Calculated properties

Formula & System & Theory & Remark & Initial-state Ga 1s binding-energy shift (relative to its element's mean in the defect-free film) [eV] & Initial-state Ga 1s binding-energy shift (relative to the same atom without the defect) [eV] \\
\hline
amorphous InGaZnO4 (cooled at 270 K/ps) & Ga atom (bonded to 4 O; 3.53 Å from the defect) at an O vacancy (charge +2; the missing O was bonded to 2 In, 1 Ga and 1 Zn; nearest metals In at 2.3 Å, Zn at 2.5 Å, In at 3.0 Å, Ga at 3.3 Å and Ga at 3.4 Å) & DFT (r2SCAN) & not checked against measurements; a learned potential made the glass; includes a lasting rearrangement of the glass; without the cell's charged background, about 0.2 eV higher per unit of positive charge; with the core hole its sign may differ & 0.07 & -0.03 \\